Computed values

Compound; Case; Theory; Remark; Log10 of the uptake rate on oxidised Ru over that on SiO2 (150 °C)
disordered RuO2 layer on Ru(0001), with 3.8 OH per nm² (a model of ruthenium's native oxide) versus amorphous SiO2 with 4.1 OH per nm²; "initial uptake of tricarbonyl(trimethylenemethane)ruthenium after the inhibitor (dimethylamino)trimethylsilane (100 Pa; a layer with a one-molecule gap in each cell wherever it stays), under 10 Pa of precursor"; transition-state theory on optB88-vdW//r2SCAN+rVV10 (no better than guessing on published processes); "r2SCAN+rVV10 missed its lab check on sticking probabilities; first steps on ideal surfaces, not a film's selectivity; one patch of a glass that a learned potential made; the reference surface relaxed to a lower form; the slab has a lower form; this approach missed its lab check on selectivity; uptake on SiO2 is rough; uptake on oxidised Ru is rough"; 5.7